DFT results

Task: estimate the HSE06 result for the (Te$_{Si}$–N$_{Si}$) defect complex in diamond cubic silicon (ground-state configuration in each charge state).
Answer: lowest principal value of the elastic dipole (positive if it expands the crystal) (charge +1, Fermi level at the valence band top) -13.4 eV, middle principal value of the elastic dipole (positive if it expands the crystal) (charge +1, Fermi level at the valence band top) -13.4 eV and highest principal value of the elastic dipole (positive if it expands the crystal) (charge +1, Fermi level at the valence band top) 8.8 eV

Q: What does r2SCAN on HSE06 geometries give for the (P$_{Si}$–P$_{Si}$) defect complex in hafnon (hafnium silicate) (charge -1, spin 1/2, about C1 symmetry, nucleus: P with 4 O at 1.68 to 1.74 Å and 1 P at 2.23 Å, part of the defect and with the most spin) (remark: this charge is never the stable one)?
A: The net spin on the atom (in its Voronoi cell) is 0.448 electrons.

Q: What does r²SCAN give for an O atom (neighbours Ga at 1.84 Å (which has 4 O), Zn at 1.87 Å (4 O), Ga at 1.91 Å (3 O); 2.93 Å from the defect) at an O vacancy holding one H (charge 0; as H on metal; the missing O was bonded to 3 Ga; nearest metals Ga at 2.0 Å, Ga at 2.0 Å, Ga at 2.1 Å, Ga at 3.2 Å and Ga at 3.4 Å) in amorphous Ga-Zn oxide (Ga:Zn = 5:1) (remark: not checked against measurements; a learned potential made the glass; it may ionize in a larger cell; this form is never the stable one in HSE06)?
A: The isotropic ¹⁷O hyperfine coupling is -156 MHz, the principal ¹⁷O hyperfine value (smallest in size) is -148 MHz, the principal ¹⁷O hyperfine value (middle in size) is -149 MHz and the principal ¹⁷O hyperfine value (largest in size) is -170 MHz.

Q: What does HSE06 give for Ga on Hf's site next to Ti on Hf's site in HfZrO4 [Pc] (polar orthorhombic phase, Hf and Zr in alternate (001) planes, charge 0, spin 1/2, about C1 symmetry, nucleus: Ga with 4 O at 1.90 to 1.97 Å, part of the defect, 2.81 Å from the atom with the most spin) (remark: a lower, rearranged state exists)?
A: The quadrupole coupling eQVzz/h of ⁶⁹Ga is 23.0 MHz, the field-gradient asymmetry η is 0.36, the net spin on the atom (in its Voronoi cell) is 0.000 electrons, the net s spin on the atom (in its PAW sphere) is -0.001 electrons and the net p spin on the atom (in its PAW sphere) is -0.001 electrons.

Q: What does HSE06 give for a Si dangling bond back-bonded to two C and one O near the SiO$_2$/3C-SiC(001) interface (0.8 Å into the 3C-SiC from interface 1, total charge +1, reaction: Si-H + H in a bond of the channel → bare Si + H2) (remark: one path at one site in one model; the bonds that change differ from those named; an end point may not be fully relaxed; more than one step, with one saddle converged; this method missed its lab check)?
A: The energy of the transition state relative to the neutral dangling bond alone, H2 in the gas and a hole at the valence edge of 3C-SiC is -0.36 eV.

Task: estimate the HSE06 result for substitutional zirconium (Zr_Al) near the interface in an amorphous ZrO$_2$-on-Al$_2$O$_3$ stack, both layers amorphous (site in the amorphous Al$_2$O$_3$ film, 1.0 Å off interface 1, CN = 5 (O)) (remark: one site in one model; a metastable level; the glass itself may hold the carrier; this method missed its lab check; includes rebonding).
Answer: vertical level above valence band of amorphous ZrO2 (charge 0 to +1) 3.13 eV, relaxation energy after the vertical transition (charge 0 to +1) 1.68 eV and mass-weighted displacement ΔQ between the charge states (+1/0) 6.6 amu^½ Å

Task: estimate the r2SCAN+rVV10 result for the reaction N2H4 → NH2* + NH2* (dissociative adsorption) on Nb(110) clean surface (periodic surface cell, 1.23 nm²).
Answer: Bader charge of the reacting Nb atom at the transition state 0.12 e

Task: estimate the rev-vdW-DF2//r2SCAN+rVV10 result for the reaction O-H* + Ga(NMe2)3 → O-Ga(NMe2)2* + HNMe2 (first ligand exchange) on hydroxylated bixbyite In$_2$O$_3$(111) (3.4 bridging OH nm⁻²) (periodic surface cell, 1.78 nm²) (remark: not checked against measurements; includes a rearrangement after desorption; the path is probably at a poor site).
Answer: desorption energy of the gaseous product -0.02 eV

Q: What does ωB97X-D3(BJ) give for the homogeneous gas reaction in which Ir(CH$_2$CHCH$_2$)(CO)$_3$ oxidatively adds CH$_3$OH to afford IrH(CH$_2$CHCH$_2$)(CH$_3$O)(CO)$_3$?
A: The Hirshfeld charge on the Ir in the product is 0.18 e.

Q: What does HSE06 on r2SCAN geometries give for the metal atom (of those within 4 Å) whose 1s level changes most at an O vacancy (charge +2) in amorphous indium gallium zinc oxide with an atomic ratio of In:Ga:Zn = 3:1:2 (remark: such values missed their lab check, which had only other elements; a learned potential made the glass; some sites aren't minima in HSE06; some sites include a lasting rearrangement of the glass)?
A: The size of the quadrupole coupling C_Q of ¹¹⁵In (mean over 17 sites where that is In) is 285 MHz, the size of the quadrupole coupling C_Q of ¹¹⁵In (lowest of 17 sites where that is In) is 87 MHz, the size of the quadrupole coupling C_Q of ¹¹⁵In (highest of 17 sites where that is In) is 432 MHz, the scatter (1σ) of the size of the quadrupole coupling C_Q of ¹¹⁵In (over 17 sites where that is In) is 91 MHz and the size of the quadrupole coupling C_Q of ¹¹⁵In (mean over the 11 sites where it's bonded to 5 O) is 296 MHz.

Q: What does transition-state theory with Eckart tunneling on r2SCAN-D4//ωB97X-D3(BJ) give for the gas-phase oxygen transfer RhH(PF3)3 + N2O → RhH(O)(PF3)3 + N2 (remark: the same calculation in ωB97M-V missed its lab check on rates; needs a change of spin, so may be far slower; a far lower saddle may exist)?
A: The log10 of the rate constant in cm³ molecule⁻¹ s⁻¹ (100 °C, singlet path, high-pressure limit) is -35.4, the log10 of the rate constant in cm³ molecule⁻¹ s⁻¹ (200 °C, singlet path, high-pressure limit) is -30.7, the log10 of the rate constant in cm³ molecule⁻¹ s⁻¹ (300 °C, singlet path, high-pressure limit) is -27.6 and the log10 of the rate constant in cm³ molecule⁻¹ s⁻¹ (400 °C, singlet path, high-pressure limit) is -25.3.

Q: What does rev-vdW-DF2 on r2SCAN+rVV10 geometries give for the reaction Si-H + HBr → Si-Br + H2 of one molecule with one Si-H bond in hydrogenated amorphous silicon carbon nitride (SiCN:H) with 21 at.% H (model composition Si$_{46}$N$_{32}$C$_{26}$H$_{28}$) (attack at Si with 1 H, 1 N and 2 C nearest neighbors, breaking a typical 1.49 Å bond to H, itself attached to 1 Si) (remark: not checked against measurements; the glass is a bond-switching model; this glass's gap and easiest reactions may be those of defects)?
A: The energy of the molecule beside the bond before it reacts (relative to the free gas and the empty glass) is 1.36 eV.

Q: What does HSE06 give for Fe on W's site beside a vacancy of S in free-standing monolayer 2H-WS2 (remark: a charge is only barely stable; such values missed their lab check)?
A: The transition level above valence band (+1/0) is 0.14 eV, the transition level below conduction band (+1/0) is 2.22 eV and the transition level relative to the vacuum level (+1/0) is -5.97 eV.

Task: estimate the r²SCAN result for an O atom (bonded to 2 Ga and 2 Zn; 2.84 Å from the defect) at an O vacancy (charge 0; the missing O was bonded to 1 Ga and 2 Zn; nearest metals Ga at 1.5 Å, Zn at 1.6 Å, Zn at 1.8 Å, Zn at 2.9 Å and Zn at 3.8 Å) in non-crystalline Ga-Zn oxide of metal composition Ga:Zn = 1:1 (remark: such values missed their lab check; a learned potential made the glass).
Answer: quadrupole coupling C_Q of ¹⁷O 3.00 MHz and field-gradient asymmetry η 0.64

Task: estimate the TASK on r2SCAN geometries result for Ge (Fd-3m) with Be on 3.12% of the Ge sites (1.4×10²¹ cm⁻³) (periodic array of neutral dopants, at the undoped r2SCAN lattice, no spin-orbit coupling, conduction band edge taken at L) (remark: not checked against measurements).
Answer: shift of the valence band edge on doping (aligned at the host's cores) 0.264 eV, spectral weight kept by the valence band edge 96 %, share of the valence band edge on Be 2.8 %, shift of the conduction band edge on doping (aligned at the host's cores) 0.206 eV, spectral weight kept by the conduction band edge 95 % and share of the conduction band edge on Be 1.2 %

Task: estimate the r2SCAN on HSE06 geometries result for Ga on Mg's site next to Ti on Mg's site in MgO [Fm-3m] (charge -1, spin 1, about C2v symmetry, nucleus: O with 5 Mg at 2.03 to 2.11 Å and 1 Ti at 2.20 Å, 2.2 Å from the atom with the most spin, mean of 2 alike) (remark: in a test radical the isotropic part was over 25% off the all-electron value).
Answer: isotropic ¹⁷O hyperfine coupling a -3.27 MHz and axial ¹⁷O hyperfine coupling b (A∥ = a + 2b) 1.73 MHz

Q: What does harmonic transition-state theory on RPBE//rev-vdW-DF2 give for the decomposition of adsorbed CNH to adsorbed CN and adsorbed H on silicon-terminated HfSi(210) (indexed with b < c < a)?
A: The log10 of the forward rate constant in s⁻¹ (200 °C) is 6.4, the log10 of the forward rate constant in s⁻¹ (300 °C) is 7.7, the log10 of the forward rate constant in s⁻¹ (400 °C) is 8.6 and the log10 of the backward rate constant in s⁻¹ (300 °C, per site at unit coverages) is 6.8.

Task: estimate the HSE06 result for Ar$_{i}$ in GaAl$_3$P$_4$ [P$\bar{4}$3m] (atomically ordered alloy, each species in equilibrium with its pure elemental phase) (remark: a lower state may be missing; not checked against measurements).
Answer: formation energy with Fermi level in mid gap 5.58 eV, most stable charge with Fermi level in mid gap 0.00 e, formation energy with Fermi level at valence band top (charge +2) 4.08 eV and formation energy with Fermi level at valence band top (charge 0) 5.58 eV

Q: What does rev-vdW-DF2 give for CH$_2$CC on the Al/Ru-terminated (110) surface of RuAl (remark: this method missed its lab check)?
A: The formation energy (against CH4(g) and H2(g)) is 3.47 eV.

Task: estimate the HSE06 result for B on C's site next to N on C's site in 3C-SiC [F-43m] (3C polytype, charge +1, spin 1/2, about Cs symmetry, nucleus: C with 4 Si at 1.89 to 1.90 Å, 3.07 Å from the atom with the most spin, mean of 2 alike).
Answer: isotropic ¹³C hyperfine coupling a 17.7 MHz, axial ¹³C hyperfine coupling b (A∥ = a + 2b) 9.05 MHz, net spin on the atom (in its Voronoi cell) 0.084 electrons, net s spin on the atom (in its PAW sphere) 0.004 electrons and net p spin on the atom (in its PAW sphere) 0.049 electrons

Task: estimate the rev-vdW-DF2 result for HCHO adsorbed on Ir(111) precovered with 2.9 PF3 per nm² (1.03 nm² cell).
Answer: shortest bond from adsorbate C to surface Ir 2.10 Å, shortest bond from adsorbate O to surface Ir 2.17 Å, C-H bond length within the adsorbate 1.10 Å and C-O bond length within the adsorbate 1.42 Å

Q: What does LDA give for wurtzite GaN with Mg on 12.5% of the cation sites and Sn on 12.5% of the cation sites (stress-free, one quasi-random Ga36Mg6Sn6N48 cell, uniform polarization reversal through the layered hexagonal structure) (remark: not checked against measurements)?
A: The switching barrier is 362.7 meV per formula unit, the energy of the reversed state relative to the start, with the dopants left in place is -2.2 meV per formula unit and the spontaneous polarization (half the charge switched along c) is 129.8 μC/cm².

Task: estimate the r²SCAN result for V_O containing one H in amorphous In_4Sn_1Zn_1O_x (q = -1, H–In = 1.86 and 2.12 Å, nearest O at 2.53 Å from H) (remark: a learned potential made the glass; this method's wavenumbers just missed their lab check).
Answer: highest harmonic wavenumber of H 1450 cm-1 and Bader charge of H -0.49 e

Q: What does HSE06-D3//r2SCAN+rVV10 give for SiH2I2 adsorbed on fluorinated bixbyite Y2O3(111), with 3.1 bridging F per nm² (coverage 0.52 per nm², reacted: split into SiH2I (on O and Y) and I (on Y), 1 I-Si bond opened) (remark: not checked against measurements; other products may be lower)?
A: The reactive adsorption energy from the gas (negative if exothermic) is -3.68 eV.